- TaCo2B4 in Immm, (001) surface, 12.4 Å film: DFT-r2SCAN surface energy 2.79 J/m²
- TiTaNbMo6 intermetallic in Fmm2, (010) face, slab thickness = 13.3 Å: DFT-r2SCAN surface energy 2.95 J/m²